DFT results

[DFT (PBEsol)] φ-AgIn2 (space group I4/mcm, tetragonal), relaxed using the r2SCAN functional: product ρλ of resistivity and mean free path (constant mean free path, along a) = 9.41 ×10⁻¹⁶ Ω m², product ρλ of resistivity and mean free path (constant mean free path, along c) = 9.96 ×10⁻¹⁶ Ω m², product ρλ of resistivity and mean free path (constant mean free path, from the conductivity's mean over directions) = 9.58 ×10⁻¹⁶ Ω m²
[DFT (r2SCAN)] CaNi2P2 (space group I4/mmm) (remark: not checked against measurements): product ρλ of resistivity and mean free path (constant mean free path, along a) = 13.8 ×10⁻¹⁶ Ω m², product ρλ of resistivity and mean free path (constant mean free path, along c) = 10.1 ×10⁻¹⁶ Ω m², product ρλ of resistivity and mean free path (constant mean free path, averaged over directions) = 12.3 ×10⁻¹⁶ Ω m²
[DFT (r2SCAN)] orthorhombic ScNiGe (space group Pnma, orthorhombic), structure optimized with r2SCAN, axes chosen so that c > a > b: product ρλ of resistivity and mean free path (constant mean free path, along a) = 19.8 ×10⁻¹⁶ Ω m², product ρλ of resistivity and mean free path (constant mean free path, along b) = 10.4 ×10⁻¹⁶ Ω m², product ρλ of resistivity and mean free path (constant mean free path, along c) = 30.3 ×10⁻¹⁶ Ω m², product ρλ of resistivity and mean free path (constant mean free path, from the conductivity's mean over directions) = 16.7 ×10⁻¹⁶ Ω m²
[r2SCAN+SOC] La2Te5 (space group Cmcm), r2SCAN structure, axes a < c < b (remark: without dispersion, so weakly bound layers or chains may lie too far apart): product ρλ of resistivity and mean free path (constant mean free path, along a) = 17.1 ×10⁻¹⁶ Ω m², product ρλ of resistivity and mean free path (constant mean free path, along b) = 230000 ×10⁻¹⁶ Ω m², product ρλ of resistivity and mean free path (constant mean free path, along c) = 17.1 ×10⁻¹⁶ Ω m², product ρλ of resistivity and mean free path (constant mean free path, from the conductivity's mean over directions) = 25.7 ×10⁻¹⁶ Ω m²
[LAK] hexagonal TlBi2 (space group P6/mmm, hexagonal), relaxed using the r2SCAN functional (remark: without dispersion, so weakly bound layers or chains may lie too far apart; the lattice has imaginary phonons at 295 K in one or more functionals): product ρλ of resistivity and mean free path (constant mean free path, along a) = 12.1 ×10⁻¹⁶ Ω m², product ρλ of resistivity and mean free path (constant mean free path, along c) = 8.48 ×10⁻¹⁶ Ω m², product ρλ of resistivity and mean free path (constant mean free path, from the conductivity's mean over directions) = 10.6 ×10⁻¹⁶ Ω m²
[DFT (r2SCAN)] MnP-type ZrTe, r2SCAN-optimized geometry with lattice parameters b < c < a: product ρλ of resistivity and mean free path (constant mean free path, along a) = 40.4 ×10⁻¹⁶ Ω m², product ρλ of resistivity and mean free path (constant mean free path, along b) = 33.4 ×10⁻¹⁶ Ω m², product ρλ of resistivity and mean free path (constant mean free path, along c) = 57.3 ×10⁻¹⁶ Ω m², product ρλ of resistivity and mean free path (constant mean free path, from the conductivity's mean over directions) = 41.6 ×10⁻¹⁶ Ω m²
[r2SCAN+SOC] ReGe2 (space group C2/m), r2SCAN structure, axes b < c < a: product ρλ of resistivity and mean free path (constant mean free path, from the conductivity's mean over directions) = 54.1 ×10⁻¹⁶ Ω m²
[DFT (PBEsol)] shandite-type Pd3Tl2S2, relaxed using the r2SCAN functional: product ρλ of resistivity and mean free path (constant mean free path, along a) = 24.5 ×10⁻¹⁶ Ω m², product ρλ of resistivity and mean free path (constant mean free path, along c) = 22.7 ×10⁻¹⁶ Ω m², product ρλ of resistivity and mean free path (constant mean free path, from the conductivity's mean over directions) = 23.9 ×10⁻¹⁶ Ω m²
[DFT (r2SCAN)] rhombohedral Ca3Ag2Al7 (space group R-3m, rhombohedral), relaxed using the r2SCAN functional: product ρλ of resistivity and mean free path (constant mean free path, along a) = 13.4 ×10⁻¹⁶ Ω m², product ρλ of resistivity and mean free path (constant mean free path, along c) = 25.9 ×10⁻¹⁶ Ω m², product ρλ of resistivity and mean free path (constant mean free path, from the conductivity's mean over directions) = 16.0 ×10⁻¹⁶ Ω m²
[hybrid DFT (HSE06)] cubic Pt7Cu (space group Fm-3m, cubic), relaxed using the r2SCAN functional: product ρλ of resistivity and mean free path (constant mean free path) = 5.58 ×10⁻¹⁶ Ω m²
[hybrid DFT (HSE06)] NiB (space group Cmcm) (remark: not checked against measurements): product ρλ of resistivity and mean free path (constant mean free path, along a) = 13.4 ×10⁻¹⁶ Ω m², product ρλ of resistivity and mean free path (constant mean free path, along b) = 11.3 ×10⁻¹⁶ Ω m², product ρλ of resistivity and mean free path (constant mean free path, along c) = 8.74 ×10⁻¹⁶ Ω m², product ρλ of resistivity and mean free path (constant mean free path, averaged over directions) = 10.8 ×10⁻¹⁶ Ω m²
[DFT (r2SCAN)] orthorhombic LaRh3Si2 (space group Imma, orthorhombic), r²SCAN geometry, c < a < b setting: product ρλ of resistivity and mean free path (constant mean free path, along a) = 27.3 ×10⁻¹⁶ Ω m², product ρλ of resistivity and mean free path (constant mean free path, along b) = 44.6 ×10⁻¹⁶ Ω m², product ρλ of resistivity and mean free path (constant mean free path, along c) = 59.9 ×10⁻¹⁶ Ω m², product ρλ of resistivity and mean free path (constant mean free path, from the conductivity's mean over directions) = 39.6 ×10⁻¹⁶ Ω m²
[r2SCAN+SOC] orthorhombic ScNiSn (space group Pnma, orthorhombic), structure optimized with r2SCAN, axes chosen so that c > a > b: product ρλ of resistivity and mean free path (constant mean free path, along a) = 17.9 ×10⁻¹⁶ Ω m², product ρλ of resistivity and mean free path (constant mean free path, along b) = 13.3 ×10⁻¹⁶ Ω m², product ρλ of resistivity and mean free path (constant mean free path, along c) = 27.6 ×10⁻¹⁶ Ω m², product ρλ of resistivity and mean free path (constant mean free path, from the conductivity's mean over directions) = 18.0 ×10⁻¹⁶ Ω m²
[hybrid DFT (HSE06)] tetragonal CaCu2Ge2 (space group I4/mmm, tetragonal) (remark: not checked against measurements): product ρλ of resistivity and mean free path (constant mean free path, along a) = 14.7 ×10⁻¹⁶ Ω m², product ρλ of resistivity and mean free path (constant mean free path, along c) = 9.66 ×10⁻¹⁶ Ω m², product ρλ of resistivity and mean free path (constant mean free path, averaged over directions) = 12.5 ×10⁻¹⁶ Ω m²
[r2SCAN+SOC] WPt2 (space group Immm), r2SCAN structure, axes a < b < c: product ρλ of resistivity and mean free path (constant mean free path, along a) = 5.18 ×10⁻¹⁶ Ω m², product ρλ of resistivity and mean free path (constant mean free path, along b) = 11.7 ×10⁻¹⁶ Ω m², product ρλ of resistivity and mean free path (constant mean free path, along c) = 23.8 ×10⁻¹⁶ Ω m², product ρλ of resistivity and mean free path (constant mean free path, from the conductivity's mean over directions) = 9.37 ×10⁻¹⁶ Ω m²
[DFT (PBEsol)] La3Pd4Ge4 (space group Immm), r2SCAN structure, axes a < b < c: product ρλ of resistivity and mean free path (constant mean free path, along a) = 12.0 ×10⁻¹⁶ Ω m², product ρλ of resistivity and mean free path (constant mean free path, along b) = 18.1 ×10⁻¹⁶ Ω m², product ρλ of resistivity and mean free path (constant mean free path, along c) = 25.9 ×10⁻¹⁶ Ω m², product ρλ of resistivity and mean free path (constant mean free path, from the conductivity's mean over directions) = 16.9 ×10⁻¹⁶ Ω m²
[DFT (r2SCAN)] orthorhombic MoPt2 (space group Immm, orthorhombic), r2SCAN-relaxed structure, a < b < c (remark: the lattice has imaginary phonons at 295 K in one or more functionals): product ρλ of resistivity and mean free path (constant mean free path, along a) = 5.05 ×10⁻¹⁶ Ω m², product ρλ of resistivity and mean free path (constant mean free path, along b) = 10.7 ×10⁻¹⁶ Ω m², product ρλ of resistivity and mean free path (constant mean free path, along c) = 15.1 ×10⁻¹⁶ Ω m², product ρλ of resistivity and mean free path (constant mean free path, from the conductivity's mean over directions) = 8.40 ×10⁻¹⁶ Ω m²
[LAK] hexagonal HfOsP (space group P-62m, hexagonal), relaxed using the r2SCAN functional: product ρλ of resistivity and mean free path (constant mean free path, along a) = 30.0 ×10⁻¹⁶ Ω m², product ρλ of resistivity and mean free path (constant mean free path, along c) = 8.57 ×10⁻¹⁶ Ω m², product ρλ of resistivity and mean free path (constant mean free path, from the conductivity's mean over directions) = 16.4 ×10⁻¹⁶ Ω m²
[DFT (PBEsol)] NbPt3 (space group Pmmn), r2SCAN structure, axes a < c < b: product ρλ of resistivity and mean free path (constant mean free path, along a) = 12.5 ×10⁻¹⁶ Ω m², product ρλ of resistivity and mean free path (constant mean free path, along b) = 11.8 ×10⁻¹⁶ Ω m², product ρλ of resistivity and mean free path (constant mean free path, along c) = 25.7 ×10⁻¹⁶ Ω m², product ρλ of resistivity and mean free path (constant mean free path, from the conductivity's mean over directions) = 14.7 ×10⁻¹⁶ Ω m²
[DFT (PBEsol)] tetragonal Nb4CuSi (space group P4/mcc, tetragonal), relaxed using the r2SCAN functional: product ρλ of resistivity and mean free path (constant mean free path, along a) = 18.9 ×10⁻¹⁶ Ω m², product ρλ of resistivity and mean free path (constant mean free path, along c) = 9.41 ×10⁻¹⁶ Ω m², product ρλ of resistivity and mean free path (constant mean free path, from the conductivity's mean over directions) = 14.1 ×10⁻¹⁶ Ω m²
[DFT (r2SCAN)] rhombohedral Li8Pb3 (space group R-3m, rhombohedral), relaxed using the r2SCAN functional: product ρλ of resistivity and mean free path (constant mean free path, along a) = 19.9 ×10⁻¹⁶ Ω m², product ρλ of resistivity and mean free path (constant mean free path, along c) = 47.3 ×10⁻¹⁶ Ω m², product ρλ of resistivity and mean free path (constant mean free path, from the conductivity's mean over directions) = 24.7 ×10⁻¹⁶ Ω m²
[DFT (PBEsol)] L12 Cu3Au (remark: not checked against measurements): product ρλ of resistivity and mean free path (constant mean free path) = 9.50 ×10⁻¹⁶ Ω m²
[DFT (r2SCAN)] C14 Laves phase CsNa2, relaxed using the r2SCAN functional: product ρλ of resistivity and mean free path (constant mean free path, along a) = 34.3 ×10⁻¹⁶ Ω m², product ρλ of resistivity and mean free path (constant mean free path, along c) = 40.6 ×10⁻¹⁶ Ω m², product ρλ of resistivity and mean free path (constant mean free path, from the conductivity's mean over directions) = 36.2 ×10⁻¹⁶ Ω m²
[DFT (r2SCAN)] CsCl-type LuPd (remark: not checked against measurements): product ρλ of resistivity and mean free path (constant mean free path) = 8.41 ×10⁻¹⁶ Ω m²
[hybrid DFT (HSE06)] CuAl2-type Cr2B, relaxed using the r2SCAN functional (remark: the lattice has imaginary phonons at 295 K in one or more functionals): product ρλ of resistivity and mean free path (constant mean free path, along a) = 19.4 ×10⁻¹⁶ Ω m², product ρλ of resistivity and mean free path (constant mean free path, along c) = 6.36 ×10⁻¹⁶ Ω m², product ρλ of resistivity and mean free path (constant mean free path, from the conductivity's mean over directions) = 11.5 ×10⁻¹⁶ Ω m²
[r2SCAN (VASP)] fluorite-type CoSi2 (remark: not checked against measurements): product ρλ of resistivity and mean free path (constant mean free path) = 9.34 ×10⁻¹⁶ Ω m²
[DFT (r2SCAN)] MgCu4Sn (space group F-43m), r2SCAN structure: product ρλ of resistivity and mean free path (constant mean free path) = 23.2 ×10⁻¹⁶ Ω m²
[r2SCAN+SOC] monoclinic Ni3Bi2S2 (space group C2/m, monoclinic), r2SCAN-relaxed structure, c < b < a: product ρλ of resistivity and mean free path (constant mean free path, from the conductivity's mean over directions) = 24.0 ×10⁻¹⁶ Ω m²
[hybrid DFT (HSE06)] hexagonal Lu5Pb3 (space group P63/mcm, hexagonal), relaxed using the r2SCAN functional: product ρλ of resistivity and mean free path (constant mean free path, along a) = 50.2 ×10⁻¹⁶ Ω m², product ρλ of resistivity and mean free path (constant mean free path, along c) = 30.9 ×10⁻¹⁶ Ω m², product ρλ of resistivity and mean free path (constant mean free path, from the conductivity's mean over directions) = 41.6 ×10⁻¹⁶ Ω m²
[DFT (r2SCAN)] monoclinic BaAu2Sb2 (space group P21/m, monoclinic), structure optimized with r2SCAN, axes chosen so that c > a > b (remark: without dispersion, so weakly bound layers or chains may lie too far apart): product ρλ of resistivity and mean free path (constant mean free path, from the conductivity's mean over directions) = 23.6 ×10⁻¹⁶ Ω m²
[hybrid DFT (HSE06)] fluorite-type AuGa2 (remark: not checked against measurements): product ρλ of resistivity and mean free path (constant mean free path) = 10.5 ×10⁻¹⁶ Ω m²
[DFT (PBEsol)] orthorhombic RhGa3 (space group Cmcm, orthorhombic), after r2SCAN structural relaxation, unit cell with a < c < b: product ρλ of resistivity and mean free path (constant mean free path, along a) = 20.5 ×10⁻¹⁶ Ω m², product ρλ of resistivity and mean free path (constant mean free path, along b) = 14.1 ×10⁻¹⁶ Ω m², product ρλ of resistivity and mean free path (constant mean free path, along c) = 13.9 ×10⁻¹⁶ Ω m², product ρλ of resistivity and mean free path (constant mean free path, from the conductivity's mean over directions) = 15.6 ×10⁻¹⁶ Ω m²